{"formula": "Y2Re2O7", "sg": "Fd-3m", "xc": "r2SCAN", "shear modulus [GPa]": 96, "Young's modulus [GPa]": 250}